Computed values

1. Pu<sub>2</sub>Cl<sub>3</sub>F (#12): r²SCAN+U maximum sphere-projected spin moment 5.11 Bohr magnetons
2. InV<sub>2</sub> (#139): DFT (r2SCAN) maximum sphere-projected spin moment 1.38 Bohr magnetons
3. Mg2InIrO6 (R3): DFT (r2SCAN) maximum sphere-projected spin moment 0.81 Bohr magnetons
4. TiBrCl (Pmn21): r²SCAN+U+rVV10 maximum sphere-projected spin moment 1.56 Bohr magnetons, energy difference E<sub>non</sub>-AM − E<sub>AM</sub> between the most stable non-altermagnetic and altermagnetic orders -0.5 meV per magnetic atom
5. WMnZn<sub>2</sub>N<sub>4</sub> (#121): DFT (r2SCAN) maximum sphere-projected spin moment 3.84 Bohr magnetons
6. ZrCrCuS<sub>4</sub> (#10): DFT (r2SCAN) maximum sphere-projected spin moment 2.74 Bohr magnetons
7. V(CO3)2 (I-42d): r²SCAN+U maximum sphere-projected spin moment 0.81 Bohr magnetons, average spin splitting within 1 eV below the valence band maximum 0.011 eV, mean spin-splitting energy over the first 1 eV of the unoccupied bands 0.008 eV, energy difference E<sub>non</sub>-AM − E<sub>AM</sub> between the most stable non-altermagnetic and altermagnetic orders 0.0 meV per magnetic atom
8. GaIn<sub>5</sub>Sc<sub>6</sub> (#65): DFT (r2SCAN) maximum sphere-projected spin moment 0.38 Bohr magnetons
9. FeIn(AsO4)2 (I-4m2): r²SCAN+U maximum sphere-projected spin moment 4.12 Bohr magnetons
10. Pd<sub>3</sub>FeAs<sub>2</sub> (#12): DFT (r2SCAN) maximum sphere-projected spin moment 2.16 Bohr magnetons
11. Li<sub>2</sub>CoC<sub>2</sub>O<sub>6</sub> (#14): r²SCAN+U maximum sphere-projected spin moment 2.59 Bohr magnetons, average spin splitting within 1 eV below the valence band maximum 0.028 eV, mean spin-splitting energy over the first 1 eV of the unoccupied bands 0.001 eV, energy difference E<sub>non</sub>-AM − E<sub>AM</sub> between the most stable non-altermagnetic and altermagnetic orders 0.2 meV per magnetic atom
12. MoMnGa (I4mm): DFT (r2SCAN) maximum sphere-projected spin moment 3.09 Bohr magnetons